DFT results

Task: estimate the HSE06 result for O on Se's site in cristobalite-like GeSe2 (space group I-42d) (remark: a charge may not be stable; a further charge may be stable; the carriers may be the host's own).
Answer: lowest charge state that is stable -2 e

Task: estimate the ωB97M-V//ωB97X-D3(BJ) result for the appearance of Sr⁺ from gas-phase SrF under electron impact (co-products: F + 2 e⁻) (remark: not checked against measurements).
Answer: thermochemical threshold E<sub>th</sub>(0 K) 11.16 eV

Task: estimate the rev-vdW-DF2 with HSE06 band edges result for chromium in an interstitial position (Cr<sub>i</sub>) in zincblende AlSb (atoms exchanged with reservoirs of the pure elements) (remark: a lower state may be missing; not checked against measurements).
Answer: defect formation energy at mid-gap 2.18 eV and most stable charge state with the Fermi level at midgap 1 e

Q: What does r2SCAN on HSE06 geometries give for the carbon-oxygen pair (C<sub>Si</sub>–O<sub>N</sub>) in beta-Si<sub>3</sub>N<sub>4</sub> (charge -2, spin 1/2, on the N site with 3 Si at a mean 1.74 Å, about C1 symmetry, nucleus: C with 2 N at 1.45 to 1.46 Å and 1 Si at 1.95 Å, part of the defect and with the most spin) (remark: in a test radical the isotropic part was over 25% off the all-electron value)?
A: The ¹³C Fermi contact term a is 239 MHz and the axial component b of the carbon-13 hyperfine tensor (A∥ = a + 2b) is 80.3 MHz.

Task: estimate the HSE06 ΔSCF on r2SCAN geometries result for a hafnium-for-aluminum substitution (Hf<sub>Al</sub>) in α-Al<sub>2</sub>O<sub>3</sub> (space group #167) (charge +1, atom: Al with 6 O at 1.83 to 2.02 Å, 2.8 Å from the defect) (remark: such values missed their lab check, which had only other elements).
Answer: Al 2p core-level binding energy shift from the defect-free crystal 0.54 eV

Q: What does r2SCAN on r2SCAN+rVV10 geometries give for a surface O atom (bonded to Si, and to Al of the adsorbate; 0.3 Å below the adsorbate-free surface's top heavy atom) beside the adsorbed product of the step O-SiMe3* + Al2Me6 → O-Al2Me5* + SiMe4 (earlier: SiMe3(NMe2) binds at O-H and loses NMe2 as HNMe2) on (101) face of alpha-cristobalite SiO<sub>2</sub> carrying 4.9 hydroxyls per square nanometre as single silanols (surface coverage 0.61 nm⁻²) (remark: the product may have lower forms)?
A: The Q<sub>Bader</sub> of O (ground state) is -1.64 e and the QTAIM charge of O in the presence of the core hole, including the hole's charge is -0.91 e.

Q: What does RPBE//rev-vdW-DF2 give for a layer of atomic molybdenum adsorbed on the silicon-terminated (10-11) face of hexagonal MoSi<sub>2</sub> (cell cross-section 1.07 nm^2) (remark: not checked against measurements; the surface itself rearranges; at best metastable in rev-vdW-DF2; may be far too high, as forms that rebuild the surface were set aside)?
A: The E<sub>f</sub> per adsorbate at 19.7 nm⁻² (average, referenced to bulk Mo) is 0.57 eV.

Q: What does r²SCAN give for the metal-to-metal interface of fcc Ir(111) with an interfacial Si dose of 12.1 × 10¹⁴ at/cm² (layers listed bottom-up, with close-packed rows aligned and the two leads in twin orientation) (remark: an idealized interface)?
A: The mean net Bader charge on interlayer Si is 1.51 e and the nearest-neighbour Si–Ir spacing (minimum) is 2.40 Å.

Task: estimate the PBE0-D3(BJ)//ωB97X-D3(BJ) result for the gas-phase dissociation Hf(vinyl)Cl3 → Hf(vinyl)Cl2 + Cl (remark: not checked against measurements).
Answer: BDE(0 K) 5.20 eV

Task: estimate the RPBE//rev-vdW-DF2 result for the reaction Zn(iPr-amd)* → Zn* + iPr-amd* on Cu(111) (iPr-amd: N,N'-diisopropylacetamidinate) (remark: this method puts whole depositions too far uphill).
Answer: reaction energy relative to isolated adsorbed species, without coadsorbate interactions 1.13 eV

Task: estimate the r2SCAN+rVV10 result for Yb in place of Al at the 180° domain wall on (10-10) in wurtzite AlN (the zigzag inversion boundary IDB*, charge 0, one defect per 185 Å² of wall, wall moving held flat) (remark: not checked against measurements).
Answer: E<sub>b</sub> (wall step through the defect, easier direction) 5.983 eV, activation energy of the single wall step that crosses the defect, taken in the harder direction 6.130 eV, overall barrier to wall passage through the defect, lower-barrier direction 6.093 eV, overall energy barrier for the domain wall to pass the defect, harder direction 6.130 eV and energy barrier for moving the defect-free domain wall over the same wall area 6.034 eV

Q: What does RPBE give for yttrium on a lattice site (Y<sub>Rh</sub>) in fcc Rh (remark: the same calculation in PBEsol missed its lab check)?
A: The V<sub>rel</sub> is 10.2 Å^3, the dE_f/dε for biaxial strain in the (111) plane, tension positive is -225 meV/% and the strain coefficient of the formation energy for uniaxial stress along [100], tension positive is -61 meV/%.

Task: estimate the RPBE result for the CsCl-type RuAl(110) / N-terminated rock-salt TiN(111) (11 atomic planes) / CsCl-type RuAl(110) junction (written from the bottom layer up, lattice-matched with 6:10:6 surface cells, strains up to 1.6%, close-packed rows misoriented by 19° at the lower interface and 19° at the upper) (remark: the same calculation in r2SCAN missed its lab check; an idealized interface).
Answer: work of adhesion between TiN and upper RuAl 2.00 J m-2

Q: What does optB86b-vdW on r2SCAN geometries give for Co migration by the vacancy mechanism in Hf (space group P63/mmc) (on Hf's site, paired with a vacancy of Hf) (remark: not checked against measurements)?
A: The vacancy–solute binding energy, positive for attraction is 0.10 eV.

Task: estimate the PBEsol result for wz-AlN with a cation-site Ga concentration of 16.7% (stress-free, Al<sub>40</sub>Ga<sub>8</sub>N<sub>48</sub> SQS supercell, one configuration) (remark: the same calculation in r2SCAN+rVV10 missed its lab check).
Answer: electromechanical coupling coefficient k_t² 5.7 %

Q: What does HSE06 give for Cu on Si's site in diamond cubic Si (space group Fd-3m) (in its lowest form at each charge) (remark: a charge isn't stable at this strain)?
A: The formation energy relative to the unstrained crystal at -2% biaxial strain in the (001) plane, most stable orientation, defect charge -2, Fermi energy at the valence band edge is -344 meV and the formation energy relative to the unstrained crystal at +2% biaxial strain in the (001) plane, most stable orientation, defect charge -2, Fermi energy at the valence band edge is -453 meV.

Task: estimate the r2SCAN+rVV10 result for one indium atom on a suspended hexagonal BN single layer with a four-atom nanopore centred on a missing B site, its three neighbours also missing (remark: this method missed its lab check).
Answer: binding energy at the global-minimum site with respect to the free atom, positive if bound 1.19 eV, energy of the transition state for crossing the sheet, with the free atom as zero 1.50 eV, energy at the most stable site relative to bulk In 1.45 eV, energy of the penetration transition state referenced to bulk In 4.15 eV, energy change from an adatom on the pristine sheet to the most stable site -0.87 eV and energy of the penetration transition state referenced to the adatom on the pristine sheet 1.82 eV

Q: What does harmonic transition-state theory on optB88-vdW//rev-vdW-DF2 give for the step NH<sub>3</sub>* + F* → NH<sub>2</sub>* + HF* on RuAl(100) with Al termination (remark: the same calculation in rev-vdW-DF2 missed its lab check on barriers)?
A: The log10 k<sub>b</sub> (s⁻¹ per site, unit coverages) at 300 °C is 10.6.

Task: estimate the r2SCAN on r2SCAN+rVV10 geometries result for a C atom (bonded to 2 H and 2 C) of intact adsorbed (3-dimethylaminopropyl)dimethylindium on bare amorphous InGaZnO4 (coverage 0.86 per nm²) (remark: one small patch, and a learned potential made the glass; partly dissociated, with a bond stretched by over 18%; at best metastable, as a reacted form is lower).
Answer: Q<sub>Bader</sub> of C (ground state) 0.05 e, QTAIM charge of C in the presence of the core hole, including the hole's charge -1.07 e and ΔN<sub>Bader</sub> of the adsorbate (core-hole state minus ground state, overestimates charge transfer) 0.18

Task: estimate the unimolecular rate theory on CCSD(T)//PBE0-D3(BJ) result for gaseous cyclo[CH2CH2CH2CH2CH2] (p = 10 Pa, p(N<sub>2</sub>) = 100 Pa) (remark: the same calculation in ωB97M-V missed its lab check on main-group rates; faster routes may be missing).
Answer: log10 of the upper limit to the total single-step unimolecular decomposition rate in s⁻¹ at 100 °C -38.5, log10 of the upper limit to the total single-step unimolecular decomposition rate in s⁻¹ at 200 °C -26.6, log10 of the upper limit to the total single-step unimolecular decomposition rate in s⁻¹ at 300 °C -18.7, log10 of the upper limit to the total single-step unimolecular decomposition rate in s⁻¹ at 400 °C -13.2 and temperature at which the upper bound on the total single-step unimolecular decomposition rate constant reaches 0.01 s⁻¹ 765 °C

Task: estimate the HSE06 on r2SCAN geometries result for an In atom (bonded to 4 O; to 5 O without the defect; 2.50 Å from the defect) at an O vacancy holding one H (charge +1; as H on metal; the missing O was bonded to 1 In, 1 Ga and 2 Zn; nearest metals Ga at 1.9 Å, Zn at 2.0 Å, In at 2.5 Å, Zn at 2.6 Å and Zn at 3.3 Å) in amorphous InGaZnO_x (In/Ga/Zn molar ratio 1/1/4) (remark: such values missed their lab check, which had only other elements; a learned potential made the glass).
Answer: ¹¹⁵In quadrupole coupling C_Q (eQV_zz/h) -225 MHz

Q: What does RPBE//r2SCAN+rVV10 give for the reaction GaCl3(g) → GaCl2* + Cl* (dissociative adsorption; GaCl2 goes to the N atom and Cl to the Al atom) at two bonded surface atoms (bare Al and bare N) on bare AlN(10-10) surface (periodic surface cell, 1.23 nm²) (remark: not checked against measurements)?
A: The adsorption energy of the reactant before it reacts (negative values mean binding) is -2.44 eV and the reaction energy ΔE, separated reactants → product is -2.64 eV.

Task: estimate the optB88-vdW//rev-vdW-DF2 result for cleavage of hydrogen from surface-bound C<sub>2</sub>H<sub>5</sub>, with CH<sub>3</sub>CH and H both staying adsorbed, on Mo<sub>5</sub>Si<sub>3</sub>(110) terminated by silicon (remark: not checked against measurements).
Answer: reaction energy relative to isolated adsorbed species, without coadsorbate interactions -0.06 eV

Q: What does r²SCAN give for an O atom (bonded to 4 In; 3.87 Å from the defect) at an O vacancy (charge 0; the missing O was bonded to 3 In and 1 Ga; nearest metals In at 2.1 Å, In at 2.1 Å, Ga at 2.2 Å, In at 2.4 Å and In at 2.6 Å) in amorphous In-Ga-Zn oxide (In:Ga:Zn = 3:1:1) (remark: not checked against measurements; a learned potential made the glass; it may ionize in a larger cell; with the core hole its sign may differ)?
A: The O 1s XPS binding energy shift (initial-state approximation) referenced to the mean of all O sites in the defect-free film is 0.04 eV and the initial-state ΔBE(O 1s) vs. the same atom without the defect is 0.01 eV.